[HSE06] monoclinic AuAsTe [No. 14], (100)-oriented surface, 12.3 Å thick film (remark: doubtful: it includes the strain energy of another functional's geometry): surface energy = 0.3 J/m2
[PBEsol+DMFT] Hf2Ni12P7 [P-6]: largest lasting moment of a d shell in the paramagnet = 0.043 μB, largest instantaneous moment of a d shell = 1.000 μB
[r2SCAN] tetragonal Nb2Mo [No. 139]: formation energy = -0.1 eV/atom
[vdW-DF2] rhombohedral Li2HfCl6 [No. 148] (remark: doubtful: it includes the strain energy of another functional's geometry): formation energy = -2.1 eV/atom
[LDA] orthorhombic GeSi3C3Sn [No. 38], (010)-oriented surface, 17.2 Å thick film (remark: doubtful: it includes the strain energy of another functional's geometry): surface energy = 1.5 J/m2
[LDA] LaCuO3 [R-3c], Ga substituting for Cu, 1 in 8: density of states within about 0.4 eV of the Fermi level = 0.271 states/eV per atom
[rev-vdW-DF2] monoclinic ordered Cd0.5Hg0.5S0.5Te0.5 [No. 6], neutral Te-on-S antisite (TeS) (next to 2 Cd and 2 Hg), relative to the pure elements, supercell of 24 atoms (remark: doubtful: it includes the strain energy of another functional's geometry): formation energy = 0.7 eV
[PBEsol] monoclinic Pd2AuCu2 [No. 12], (001)-oriented surface, 12.9 Å thick film: work function = 4.7 eV
[WC] triclinic Au3Ag2In2 [No. 2] (remark: doubtful): density of states within about 0.2 eV of the Fermi level = 0.320 states/eV per atom
[TM] trigonal Cs3F2Cl [No. 164], (10-10)-oriented surface, 15.2 Å thick film (remark: doubtful: it includes the strain energy of another functional's geometry): surface energy = 0.4 J/m2
[BEEF-vdW] tetragonal CaCu6As2 [No. 123], neutral B interstitial (B_{i}), 36-atom simulation cell: density of states within about 0.4 eV of the Fermi level = 0.304 states/eV per atom
[r2SCAN] orthorhombic Rb2GeClI3 [No. 71]: bulk modulus = 16 GPa
[PET-OMAD-S (machine-learned potential)] tetragonal ordered Hg0.5Zn0.5S [No. 122]: volume = 22 Å³/atom
[rev-vdW-DF2] tetragonal YPt5As [No. 123], neutral Y vacancy defect (VY), 28-atom simulation cell: density of states within about 0.4 eV of the Fermi level = 0.404 states/eV per atom
[HISS] orthorhombic Hf2NiC [No. 63], (110)-oriented surface, 9.8 Å thick film: computed band gap = 0.0 eV
[PBEsol] ScAg2Sb [P4/mmm]: density of states within about 0.4 eV of the Fermi level = 0.348 states/eV per atom
[r2SCAN] tetragonal ordered MgSn0.5Si0.5P2 [No. 82], (100)-oriented surface, 11.6 Å thick film: electron affinity = 3.8 eV
[PBEsol] TiSi4C5 [Imm2], neutral Ti vacancy, 50-atom cell (remark: doubtful: two programs disagree under PBEsol): largest spin moment on one atom = 0.418 μB
[PBEsol] KAu3Sn3 [Pmmn], (100) surface, 4.7 Å film (remark: doubtful: the k-points may have missed a band edge, or a crossing of bands): ionization energy = 3.6 eV
[r2SCAN] MnCoNiSe3, P substitutional on Se (PSe) (next to 2 Mn and 3 Ni) in a sheet, sublattice concentration 1/18 (remark: doubtful: the cells may be in different spin or electronic states, so their differences needn't come from the stated change): work function = 5.2 eV
[PBEsol] monoclinic KFeTi2O6 [No. 15] (remark: not the ground state): largest spin moment on one atom = 3.581 μB
[r2SCAN] AuCu3 [I4/mmm], neutral Au vacancy, 32-atom cell: density of states within about 0.4 eV of the Fermi level = 0.295 states/eV per atom
[HSE06] hexagonal InGaO3 [No. 194], Hg substitutional on In (HgIn), sublattice concentration 1/8 (remark: doubtful: it includes the strain energy of another functional's geometry): substitution energy = 5.5 eV
[PBEsol] rhombohedral ordered Hg0.75Zn0.25Se0.5Te0.5 [No. 160]: formation energy = -0.2 eV/atom
[PET-MAD-S 1.6 (machine-learned potential)] alpha-cristobalite SiO2, (001)-oriented surface, 8.8 Å thick film: surface energy = 2.2 J/m2; vs expt.: SiO2 (amorphous): mean surface energy = 0.259 J/m² (296 K, surface in air, HF solution calorimetry)
[r2SCAN] monoclinic Lu4Te3S4 [No. 12]: median energy of the optical transitions = 4.779 eV
[HISS] AgBSe2, freestanding sheet: computed widest gap near the Fermi level = 2.884 eV, computed gap between filled and empty levels = 2.884 eV
[r²SCAN+rVV10] cubic Rh2CuSi [No. 225], Ni substitutional on Cu (NiCu), sublattice concentration 1/8: density of states within about 0.4 eV of the Fermi level = 0.444 states/eV per atom, spin polarisation near the Fermi level = -18.23 %, net spin moment of the cell = 1.843 μB, largest spin moment on one atom = 0.939 μB
[MACE-MPA-0 (machine-learned potential)] cubic Ca6SnO8 [No. 225], H substitutional on O (HO) (6-fold site), sublattice concentration 1/16: substitution energy = 5.5 eV
[LDA] trigonal ZrRuAl [No. 157], neutral Zr vacancy defect (VZr), 27-atom simulation cell: density of states within about 0.4 eV of the Fermi level = 0.665 states/eV per atom
[optB88-vdW] tetragonal V5Ir4Pt [No. 123], (101)-oriented surface, 10.7 Å thick film: work function = 4.5 eV
[MACE-MPA-0 (machine-learned potential)] triclinic PdFeCu3Ni2 [No. 1]: bulk modulus = 159 GPa